Simulation summary

Formula  Symmetry  System  Theory  Result
As1 P1 Ta2(010)  Imm2  thickness t = 3.4 Å  GGA-PBE  mean distance to the nearest neighbour 2.463 Å; distance between the film's outermost nuclei 4.810 Å; shortest distance between two atoms 2.425 Å
CoNi3  P63/mmc  (0001) surface, 6.0 Å film  DFT-LDA  magnetic moment 0.96 μB per atom